[PBE+D3(BJ)] zinc silicon nitride (ZnSiN2) (space group R3m): unit-cell edge length a = 3.060 angstrom, c = 15.56 angstrom
[DFT (PBE)] zinc telluride (ZnTe): unit-cell edge length a = 6.180 angstrom, D_calc = 5.432 g cm⁻³, average nearest-neighbor distance = 2.676 angstrom, mean nearest-neighbour (NN) distance of tellurium for a coordination number of 4 = 2.676 angstrom [measured: a = 6.1 Å (300 K), density = 5.636 g/cm³ (cubic, single crystal, 298 K)]
[PBE+D3(BJ)] AlBNP (space group P3m1), Ga substituting for Al, 1 in 9: unit-cell edge length a = 3.166 angstrom, c = 6.488 angstrom, mean dopant-site bond length (CN = 3) = 1.871 angstrom, ΔV_atom/V_atom = 0.588 %
[DFT (PBE)] Mn5O8 (space group C2/m), Mo substituting for Mn (site 1 of 3), 1 in 10: unit-cell edge length a = 9.833 angstrom, lattice parameter b = 5.734 angstrom, c = 5.307 angstrom, mean dopant-site bond length (CN = 5) = 1.905 angstrom, ΔV_atom/V_atom = 9.667 %
[DFT-LDA] IrSbS (space group Pmn2_1): unit-cell edge length a = 3.828 angstrom, lattice parameter b = 4.880 angstrom, c = 5.993 angstrom, D_calc = 10.27 g cm⁻³, average nearest-neighbor distance = 2.432 angstrom, shortest interatomic distance = 2.384 angstrom [measured: IrSbS (pyrite type, P213): density = 10.45 g/cm³ (298 K, ordered, X-ray density)]
[DFT (r2SCAN)] Mg2ZnO3 (space group P3m1), substitutional Al impurity at the Mg site (site 3 of 4), x_Al = 8.33%: unit-cell edge length a = 3.280 angstrom, c = 15.19 angstrom, mean dopant-site bond length (CN = 4) = 1.805 angstrom, ΔV_atom/V_atom = -0.045 %
[DFT (PBEsol)] EuSrAsI (space group R3m): unit-cell edge length a = 4.459 angstrom, c = 22.69 angstrom, D_calc = 5.627 g cm⁻³, average nearest-neighbor distance = 3.087 angstrom, shortest interatomic distance = 2.966 angstrom
[PBE+D3(BJ)] ordered BiSbS0.5Te2.5 (space group Pm): unit-cell edge length a = 7.387 angstrom, lattice parameter b = 4.257 angstrom, c = 10.24 angstrom, D_calc = 7.077 g cm⁻³, average nearest-neighbor distance = 2.952 angstrom, conventional unit-cell parameter β = 104.0 degrees
[DFT (PBE)] ordered Mg0.5Cd0.5Se (space group P3m1): unit-cell edge length a = 4.315 angstrom, c = 7.001 angstrom, D_calc = 4.334 g cm⁻³, average nearest-neighbor distance = 2.620 angstrom, shortest interatomic distance = 2.604 angstrom
[DFT (PBE)] tetragonal lanthanum orthoniobate, substitutional Sn impurity at the Nb site, 1/4 substitution: unit-cell edge length a = 5.457 angstrom, c = 11.72 angstrom, mean dopant-site bond length (CN = 4) = 1.992 angstrom, ΔV_atom/V_atom = 0.722 %
[DFT (PBE)] Ba2SrTi3O9 (space group P4mm), Ga substituting for Ti (site 2 of 3), 1 in 6: unit-cell edge length a = 3.973 angstrom, c = 12.37 angstrom, mean dopant-site bond length (CN = 5) = 2.009 angstrom, ΔV_atom/V_atom = -0.220 %
[DFT (r2SCAN)] matlockite (PbFCl), substitutional S impurity at the Cl site, 1/8 substitution: unit-cell edge length a = 4.108 angstrom, c = 7.270 angstrom, mean dopant-site bond length (CN = 13) = 3.305 angstrom, ΔV_atom/V_atom = 0.377 %
[DFT (PBE)] ordered InP0.5Sb0.5 (space group R3m): unit-cell edge length a = 4.445 angstrom, c = 21.89 angstrom, D_calc = 5.086 g cm⁻³, average nearest-neighbor distance = 2.656 angstrom, shortest interatomic distance = 2.578 angstrom
[PBE+D3(BJ)] NbW3S8 (space group P-6m2), substitutional Sb impurity at the S site (site 3 of 4), 1/24 substitution: unit-cell edge length a = 3.196 angstrom, c = 24.33 angstrom, mean dopant-site bond length (CN = 3) = 2.772 angstrom, ΔV_atom/V_atom = 1.572 %
[DFT-LDA] wurtzite aluminium arsenide, substitutional Pb impurity at the Al site, x_Pb = 12.5%: unit-cell edge length a = 4.050 angstrom, c = 6.626 angstrom, mean dopant-site bond length (CN = 4) = 2.718 angstrom, ΔV_atom/V_atom = 4.666 %
[DFT (PBE)] defect chalcopyrite mercury selenogallate, substitutional Ti impurity at the Ga site (site 1 of 2), x_Ti = 25%: unit-cell edge length a = 5.901 angstrom, c = 11.18 angstrom, mean dopant-site bond length (CN = 4) = 2.466 angstrom, ΔV_atom/V_atom = 1.963 %